BaGaSbO in Pmc2_1, #26
functional: HSE06
theoretical least direct gap: 1.64 eV
theoretical band gap with spin-orbit coupling: 1.50 eV

Ba2PtIrN2 in C2/m, #12
functional: r2SCAN
volume: 23.1 Å³ per atom

LiGa2F5 in C2
functional: r2SCAN
density: 3.00 g/cm³
cohesive energy: 4.11 eV/atom

Na2AgSb in Cmcm, #63
functional: r2SCAN
formation energy: -0.45 eV per atom

Ge2PoI2 in R3m, #160
functional: r2SCAN+rVV10
density: 5.92 g/cm³
energy above competing phases: 80 meV/atom
cohesive energy: 2.80 eV/atom

CuTaCl6 in R-3, #148
functional: r2SCAN
theoretical band gap: 1.17 eV

Ti4GaN2H in P3m1
functional: anisotropic Eliashberg theory in PBEsol
superconducting temperature by anisotropic Eliashberg theory: 0.0 K

Li2PrIBr2 in R3m, #160
functional: PBEsol, quasi-harmonic to first order
mean linear thermal expansion at 300 K by PBEsol: 33.1 10⁻⁶/K
mean Grüneisen parameter at 300 K by PBEsol: 2.00

TlTaS3 in Pnma
functional: r2SCAN+rVV10
hole mass in the heaviest direction: 1.35 mₑ
holes' distance to the next band at their edge: 0.23 eV
electrons' least distance to the next band, among the states near their edge: 0.00 eV
holes' least distance to the next band, among the states near their edge: 0.10 eV
distance from the electrons' edge to the other spin's: 0.00 eV
distance from the holes' edge to the other spin's: 0.00 eV

Zr2N in P4_2/mnm, #136
functional: r2SCAN
lowest plasma frequency of any direction: 3.10 eV
highest plasma frequency of any direction: 5.31 eV
root-mean-square Fermi velocity: 4.81 10⁵ m/s
resistivity times mean free path: 15.3 10⁻¹⁶ Ω m²
resistivity times mean free path, along the best axis: 8.7 10⁻¹⁶ Ω m²
resistivity times mean free path, along the worst axis: 24.6 10⁻¹⁶ Ω m²

K2TlPb in I-42m
functional: r2SCAN+rVV10
spin polarisation of the current, negative for the minority spin: 0.0 %
root-mean-square Fermi velocity: 4.78 10⁵ m/s
lowest plasma frequency of any direction: 2.15 eV
resistivity times mean free path: 27.5 10⁻¹⁶ Ω m²
resistivity times mean free path, along the best axis: 15.8 10⁻¹⁶ Ω m²
resistivity times mean free path, along the worst axis: 43.3 10⁻¹⁶ Ω m²

Ta4N5 in I4/m
functional: r2SCAN
volume: 11.2 Å³ per atom

Li2S2 in P6_3/mmc, #194
functional: an independent-particle absorption spectrum (r2SCAN+rVV10, shifted to HSE06's gap)
birefringence at 589 nm: 0.608
refractive index at 589 nm: 2.40
theoretical height of the onset of absorption above the band gap: 0.08 eV

Na2CuGaP2 in Pmmn, #59
functional: r2SCAN+rVV10
theoretical Kane energy of the transition across the least direct gap: 1.31 eV

ThAsBr in Pnma, #62
functional: r2SCAN
density: 7.13 g/cm³
energy above competing phases: 142 meV/atom
cohesive energy: 4.98 eV/atom

Bi2ZnTe4 in C2, #5
functional: HSE06
theoretical band gap: 0.31 eV